Simulation summary

Task: estimate the r2SCAN result for the (021) surface of Rb2C2O4 (Pbam) (outermost layer O, subsurface Rb).
Answer: filled surface states above valence top 0.35 eV and tensile surface stress averaged over directions 0.2 N/m

Task: estimate the r2SCAN result for the (100) surface of C15 YIr2 (outermost layer a half layer of Ir, subsurface Y).
Answer: surface energy 2.16 J/m²

Q: What does r2SCAN give for the (001) surface of FeNi5 (Cmmm) (ending in 3 Ni over FeNi2)?
A: The work function is 4.77 eV.

Task: estimate the r2SCAN result for antisite gallium on the zinc sublattice adjacent to magnesium at the zinc position (Ga_Zn–Mg_Zn) in InGaZnO4 (P2/m) (atomically ordered alloy).
Answer: lowest energy found relative to the nearest pair (charge +1, 4.61 Å apart) 0.02 eV and lowest energy found relative to the nearest pair (charge +1, 4.68 Å apart) 0.01 eV